Simulation summary

With rev-vdW-DF2//r2SCAN+rVV10, we obtain for the etch step (*O)3Si(OH) + HF(g) → (*O)3SiF + H2O(g) (HF replacing OH) on a-SiO2 (1.4 free OH nm⁻²) (Si site, reactant r(Si-O) = 1.62, 1.64, 1.64, 1.66 Å, rupture of the 1.62 Å bond, A_cell = 1.45 nm²) (remark: not checked against measurements; one patch of a glass that a learned potential made; one site of one small amorphous model; the surface is metastable, as it has a lower form) an E_ads of the reactant (negative if bound) of -0.38 eV. With rev-vdW-DF2//r2SCAN+rVV10, we obtain for the reaction SiMe3(NMe2) → SiMe3* + NMe2* (dissociative adsorption) on AlN(10-10) surface without adsorbates (in-plane supercell area 0.93 nm²) (remark: not checked against measurements) a reactant adsorption energy (negative if bound) of -1.73 eV and a reaction energy ΔE, separated reactants → product of -2.35 eV. With RPBE//r2SCAN+rVV10, we obtain for the etch step (*Ge)(*GeH)2GeH + HF(g) → (*GeH)2GeHF + *GeH (HF breaking the Ge-Ge back bond) on Ge(110):H (1 H per top Ge) (A_cell = 1.36 nm²) (remark: not checked against measurements) an E_ads of the reactant (negative if bound) of 0.01 eV and a ΔE (separated reactants → product) of 0.35 eV. Calculations on the etch step (*Si)(*SiF)2SiF + MeOH(g) → (*Si)(*SiF)2Si(OCH3) + HF(g) (MeOH replacing F) on Si(110):F (1 F per top Si) (A_cell = 1.25 nm²) with HSE06-D3(BJ)//r2SCAN+rVV10 (remark: not checked against measurements) yield an E_ads of the reactant (negative if bound) of -0.45 eV, a ΣE(isolated products) − ΣE(isolated reactants) of 0.06 eV, a reaction energy from separated reactants to adsorbed products of 0.17 eV and an E_des of the gaseous product of -0.11 eV. Calculations on the reaction SiH4(g) → SiH3* + H* (dissociative adsorption) at the two atoms of one dimer (bare Si and bare Si) on clean Si(001)-2×1, with one As atom just under the site (2.36 nm² cell) with HSE06-D3(BJ)//r2SCAN+rVV10 (remark: not checked against measurements; its electronic state is in doubt) yield a reactant adsorption energy (negative if bound) of -0.48 eV and a reaction energy ΔE, separated reactants → product of -2.10 eV. Calculations on the etch step (*N)SiF3 + H(g) → *NH + SiF3(g) (H• breaking the last Si-N back bond, from the N side; once the site has reacted with 2 HF) on amorphous Si3N4 terminated with 4.3 F atoms and 4.3 NH groups per nm² (at a site with one Si that starts bonded to F at 1.57, F at 1.58, F at 1.58 and N at 1.67 Å, whose 1.67 Å bond breaks, 1.16 nm² cell) with rev-vdW-DF2//r2SCAN+rVV10 (remark: not checked against measurements; one patch of a glass that a learned potential made; one site of one small amorphous model; the surface is metastable, as it has a lower form) yield an E_ads of the reactant (negative if bound) of -0.09 eV. Calculations on the reaction O-H* + InMe3 → O-InMe2* + CH4 (first ligand exchange) on hydroxylated MgO(111), with 13.1 bridging OH per nm² (A_cell = 0.91 nm²) with rev-vdW-DF2//r2SCAN+rVV10 (remark: not checked against measurements) yield an E_ads before reaction (negative = bound) of -0.95 eV, a final-state energy with the by-product desorbed, referenced to the isolated reactants of -1.28 eV, a reaction energy from isolated reactants to adsorbed products (before desorption) of -1.43 eV and an energy of desorption of the volatile reaction product of 0.15 eV. Calculations on the reaction N-GaMe2* + NH2 → N-GaMe(CH2)* + NH3 (hydrogen abstraction by a radical; following N-H* + GaMe3 → N-GaMe2* + CH4; the grafted Ga is bonded to one N and one NH2 of the surface) on GaN (10-10) facet with one Ga–NH2 bond per top Ga and one N–H bond per top N (A_cell = 0.99 nm²) with RPBE//r2SCAN+rVV10 (remark: not checked against measurements; no other adsorption site was searched) yield an E_ads before reaction (negative = bound) of -0.02 eV. With RPBE//r2SCAN+rVV10, we obtain for the etch step *Al + *OH + HCl(g) → *Al-Cl + H2O(g) (HCl turning OH into H2O) on hydroxylated (0001) surface of α-Al2O3 with a bridging OH density of 15.3 nm⁻² (1.37 nm² slab cell) (remark: not checked against measurements) a reactant adsorption energy before reaction (negative means binding) of -0.06 eV and an energy change of reaction, separated reactants to products after desorption of 0.34 eV. Calculations on the etch step *Hf + *OH + HCl(g) → *Hf-Cl + H2O(g) (HCl turning OH into H2O) on hydroxylated monoclinic HfO2(-111), with 2.3 terminal OH and 2.3 bridging OH per nm² (1.31 nm² cell) with HSE06-D3(BJ)//r2SCAN+rVV10 (remark: not checked against measurements) yield a reactant adsorption energy before reaction (negative means binding) of -0.60 eV and an energy of the separated products relative to the separated reactants, at the most favourable site found of -0.59 eV. With RPBE//r2SCAN+rVV10, we obtain for the ligand transfer F* + Si(CH3)4 → CH3* + SiF(CH3)3, which hands CH3 to a top Al atom (originally bonded to 4 F and 2 O) on amorphous AlOF (1.39 nm² slab cell) (remark: not checked against measurements; one site of one small amorphous model; the starting site has a lower form) a reactant adsorption energy before reaction (negative means binding) of 0.34 eV and a reaction energy from the separated reactants to the adsorbed products, before desorption of 1.88 eV. Calculations on the ligand transfer O* + CCl4 → O-CCl3* + Cl*, which hands Cl to a top In atom (originally bonded to 5 O) on clean In2O3(111) surface of the bixbyite phase (1.78 nm² slab cell) with rev-vdW-DF2//r2SCAN+rVV10 (remark: not checked against measurements) yield a reactant adsorption energy before reaction (negative means binding) of -0.66 eV. Calculations on the reaction GaCl3(g) + H* → GaCl2* + HCl(g) (exchange with a surface group; the two bonds swap partners) at a surface Ge atom next to Si on H-terminated Si(001)-(2×1) (in-plane supercell area 2.36 nm²) with ωB97M-V//r2SCAN+rVV10 (remark: not checked against measurements) yield a reactant adsorption energy (negative if bound) of -0.70 eV, an energy change on going from the separated reactants to the separated products of 0.01 eV, a reaction energy from separated reactants to adsorbed products, before desorption of -0.35 eV and a desorption energy of the volatile product of 0.36 eV. Calculations on the ligand transfer O* + CCl4 → O-CCl3* + Cl*, which hands Cl to a top Ti atom (originally bonded to 5 O) on uncovered (110) surface of TiO2 in the rutile structure (1.15 nm² slab cell) with RPBE//r2SCAN+rVV10 (remark: not checked against measurements; sensitive to the slab's thickness) yield a reactant adsorption energy before reaction (negative means binding) of 0.44 eV. With ωB97M-V//r2SCAN+rVV10, we obtain for the reaction SiHCl3(g) → SiHCl2* + Cl* (dissociative adsorption; SiHCl2 goes to the Ge atom and Cl to the Si atom) at the two atoms of one dimer (bare Si and bare Ge) on H-passivated Si0.75Ge0.25(001)-2×1, except at the reaction site, pseudomorphic to Si with −1.0% in-plane strain (in-plane supercell area 2.36 nm²) (remark: not checked against measurements; one random arrangement of the alloy) a reactant adsorption energy (negative if bound) of -0.51 eV and a reaction energy ΔE, separated reactants → product of -2.32 eV. Calculations on the reaction Zn(CH3)2(g) + H* → ZnCH3* + CH4(g) (exchange with a surface group; the molecule's C atom bonds to the surface group's H atom, and the rest of the molecule stays on the surface) at a surface P atom on H-covered InP(001)-2×2 (1 H/dimer, cell area 1.39 nm²) with rev-vdW-DF2//r2SCAN+rVV10 (remark: not checked against measurements) yield a reactant adsorption energy (negative if bound) of -0.46 eV, an energy change on going from the separated reactants to the separated products of -1.09 eV, a reaction energy from separated reactants to adsorbed products, before desorption of -1.27 eV and a desorption energy of the volatile product of 0.18 eV. With HSE06-D3(BJ)//r2SCAN+rVV10 with a CCSD(T) cluster correction, we obtain for the reaction NH2(g) + H* → NH3(g) (abstraction by a radical) at a surface Si atom on 4H-SiC(0001):H surface (A_cell = 0.98 nm²) (remark: not checked against measurements) an E_ads before reaction (negative = bound) of -0.09 eV, a final-state energy with the by-product desorbed, referenced to the isolated reactants of -0.77 eV, a reaction energy from isolated reactants to adsorbed products (before desorption) of -0.88 eV and an energy of desorption of the volatile reaction product of 0.10 eV. Calculations on the reaction C-H* + SiMe3(NMe2) → C-SiMe3* + HNMe2 (ligand exchange on a hydrogen-ended surface) on diamond(111), with one H on each top C atom (in-plane supercell area 0.88 nm²) with rev-vdW-DF2//r2SCAN+rVV10 (remark: not checked against measurements) yield a reactant adsorption energy (negative if bound) of -0.44 eV, an energy change on going from the separated reactants to the separated products of 1.44 eV, a reaction energy from separated reactants to adsorbed products, before desorption of 1.08 eV and a desorption energy of the volatile product of 0.35 eV. Calculations on the reaction O-H* + MoO2Cl2 → O-MoO2Cl* + HCl (first ligand exchange) on hydroxylated monoclinic ZrO2(-111) surface with a bridging OH density of 4.5 nm⁻² (in-plane supercell area 1.33 nm²) with rev-vdW-DF2//r2SCAN+rVV10 (remark: not checked against measurements) yield a reactant adsorption energy (negative if bound) of -2.14 eV, an energy change on going from the separated reactants to the separated products of -1.67 eV, a reaction energy from separated reactants to adsorbed products, before desorption of -2.02 eV and a desorption energy of the volatile product of 0.35 eV. Calculations on the reaction Ga(C2H5)3(g) → Ga(C2H5)2* + C2H5* (dissociative adsorption; Ga(C2H5)2 goes to the As atom and C2H5 to the Ga atom) at a threefold atom at the trench's edge and the dimer atom that it bears (bare Ga and bare As) on clean GaAs(001) β2(2×4) (in-plane supercell area 2.55 nm²) with r2SCAN+rVV10 (remark: not checked against measurements) yield a reactant adsorption energy (negative if bound) of -1.14 eV and a reaction energy ΔE, separated reactants → product of -1.71 eV. With r2SCAN+rVV10, we obtain for the reaction SiH4(g) → SiH3* + H* (dissociative adsorption) at the two atoms of one dimer (bare Si and bare Si) on clean Si(001)-2×1, with one P atom in the nearest like top site that isn't bonded to the site (2.36 nm² cell) (remark: not checked against measurements) a reactant adsorption energy (negative if bound) of -0.36 eV and a reaction energy ΔE, separated reactants → product of -2.32 eV.